Simulation summary

formula, symmetry, system, lab value, method, result
half-Heusler TiCoSb, F-43m, -, -, GGA-PBEsol, cell volume per atom 16.4 Å³/atom
ScPtSb, "F-43m, No. 216", in the ScNiSb lattice, -, GGA-PBEsol, mean nearest-neighbour distance 2.614 angstrom; average distance from the Pt site to its 8 nearest neighbors 2.614 angstrom
ScRu, "Pm-3m, No. 221", in the TiRu lattice, -, r²SCAN, "c44 68.99 GPa; orientationally averaged unscreened plasma frequency 8.268 eV; directionally averaged resistivity–mean free path product 6.207 10⁻¹⁶ Ω m²; ν_VRH 0.346; v_L (polycrystal) 6.478 km/s; speed of sound (shear waves, polycrystal) 3.142 km/s"
SiC (silicon carbide), "P3m1, No. 156", "+2% uniaxial deformation along [1-100], cell otherwise fixed", unstrained SiC (6H): band gap 3.03 eV (indirect; same value listed for 0 K and room temperature), GFN1-xTB (tight binding), calculated E_gap 1.20 eV